DFT results

When LiRhTaTl in F-43m is calculated with BLYP, the electron effective mass m* is 2.84 m0.

We ran HSE06 hybrid DFT on cesium hydrogen fluoride (CsHF₂) in P6₃/mmc and found that its electron effective mass m* is 0.58 m0.

We ran r2SCAN meta-GGA on Ba₂PbTe₃ in P-3m1 and found that its electron effective mass m* is 0.30 m0.

When BaSrCa2Bi2O in I4mm is calculated with GGA-PBEsol, the electron effective mass m* is 0.13 m0.

We ran HSE06+D3(BJ) on Br₃C₃N₃ in C2/c (on the lattice of C3Cl3N3) (remark: doubtful) and found that its electron effective mass m* is 1.56 m0.

When ordered Ba₀.₈Ca₀.₂O in I4/m is calculated with r2SCAN meta-GGA (remark: doubtful), the electron effective mass m* is 0.55 m0.

When Ag₃SSe₃V in R3m is calculated with HSE12s (remark: doubtful), the electron effective mass m* is 4.85 m0.

When C₆H₆O₇ in P2₁2₁2₁ (at 2 GPa) is calculated with DFT-LDA (remark: doubtful), the electron effective mass m* is 5.09 m0.

When ordered In₀.₂Al₀.₈As₀.₈Sb₀.₂ in I-4m2 is calculated with LAK, the electron effective mass m* is 0.19 m0.

We ran MS-PBEl on CdMgSe₆Zn₄ in P3m1 (-0.75% uniaxial strain along [1-100]) and found that its electron effective mass m* is 0.12 m0.

We ran r2SCAN meta-GGA on SrCaAl2O5 in Cm and found that its electron effective mass m* is 0.48 m0.

We ran GGA-PBEsol on B1 aluminium nitride (+1.5% uniaxial strain along [001], other dimensions held) and found that its electron effective mass m* is 0.39 m0.

When GaNaTe₂ in Cccm is calculated with mBJ, the electron effective mass m* is 0.51 m0.

When ordered Hg₀.₅Zn₀.₅S in P6₃mc is calculated with GGA-PBEsol, the electron effective mass m* is 0.06 m0.

When NaRhSe₂ in R-3m is calculated with DFT-LDA, the electron effective mass m* is 0.24 m0.

We ran rVV10 on Ge₆H₂₂N₂O₆P₂ in P2₁/c and found that its electron effective mass m* is 0.89 m0.

When MgPb₄SSe₄ in I4/m (+1% biaxial strain in the (001) plane, other dimensions held) is calculated with SG4, the electron effective mass m* is 0.19 m0.

We ran HSE06 hybrid DFT on ordered Mg₀.₂₅Hg₀.₅Zn₀.₂₅Te in P-4m2 (-1% uniaxial strain along [001]) and found that its electron effective mass m* is 0.08 m0.

We ran DFT-LDA on O₄Sb₂Sr₃Te₂ in R-3m and found that its electron effective mass m* is 0.45 m0.

When AgLuMo₂O₈ in P-3m1 is calculated with AM05, the electron effective mass m* is 2.02 m0.

We ran HSE06 hybrid DFT on β-cristobalite silicon(IV) oxide in I-42d and found that its electron effective mass m* is 0.56 m0. When SiO2 (amorphous) is measured, the electron mass is 0.5 m_e (film, tunnelling effective mass, thermally grown thin oxide, Fowler-Nordheim tunnelling).

We ran GGA-PBEsol on Ga3Al3Sb2PAs3 in Cm (+3% uniaxial strain along [100], other dimensions held) and found that its electron effective mass m* is 0.07 m0.

When C₄Cl₆ in C2/m is calculated with HSE06+D3(BJ), the electron effective mass m* is 1.60 m0.

When CoCs₅O₂Se in P4/mmm is calculated with GGA-PBEsol, the electron effective mass m* is 0.57 m0.